Computed values

formula	symmetry	case	functional	remark	result
SrMgO₂	Pnma	(101) face	DFT (r2SCAN)	-	specific surface energy 1.0 J/m2
Lu5Pd2Cu2	I4/mmm	interstitial H	DFT (r2SCAN)	-	change in total cell magnetisation on addition of one hydrogen atom 0.00 μ_B
Sc₃V₁₁C₁₂	C2/m	-	DFT (r2SCAN)	-	B0 237 GPa
(As₄S₅)(S₈)₃	P1	-	hybrid DFT (HSE06)	-	calculated electronic band gap 3.0 eV
LiB6C	Amm2	interstitial H	the study of a defect (r2SCAN+rVV10, against HSE06's band edges)	-	mid-gap defect formation energy in the most favourable chemical-potential limit 2.01 eV; ΔE_form(H_i, q = +1) at the VBM 0.98 eV
Mo2ZnN	P63/mmc	(10-10) surface	DFT-PBEsol	-	specific surface energy 2.2 J/m2
Ag2SiTe2Se	Cmc21	(100) surface	HSE06, as a correction to r2SCAN+rVV10	-	HSE06 ionization potential 5.16 eV; hybrid-functional (HSE06) electron affinity at the most stable facet 3.88 eV
WReAlSi	P4/nmm	-	DFT (r2SCAN)	-	mass density 12.55 g/cc; energy relative to competing phases 88 meV per atom; E_coh 6.25 eV/atom; N(EF) 0.22 per eV per atom
TaNiGe	Pnma	-	OFR2	-	volume 14 Å³/atom
SrCrF₄	I4/mcm	-	r2SCAN+rVV10	the magnetic order is undecided	magnetization M 0.7 μ_B/atom
LaTi₃Bi₄	Fmmm	-	r2SCAN+rVV10	-	mass density 9.56 g/cc; energy relative to competing phases -38 meV per atom; E_coh 4.21 eV/atom; N(EF) 0.44 per eV per atom
SrB2O3F2	P21/c	-	hybrid DFT (HSE06)	-	calculated electronic band gap 9.1 eV
InGa₂P₃	Cc	-	DFT (r2SCAN)	-	calculated electronic band gap 1.8 eV
Na₂Li₇Mg₃Au₆In₃Sn₃	P3m1	-	r2SCAN+rVV10	-	shear elastic modulus 27 GPa; Young modulus 70 GPa
BiCuI4	P4122	interstitial H	r2SCAN+rVV10, against HSE06's band edges	-	defect donor level below the conduction band edge 1.12 eV; acceptor transition level relative to the valence band maximum 1.30 eV; depth of the defect's deepest level from the nearer band edge 1.12 eV; ΔE_form(H_i, q = +1) at the VBM 0.51 eV
GaS₂	P1̄	-	r2SCAN+rVV10	-	formation enthalpy -0.6 eV/atom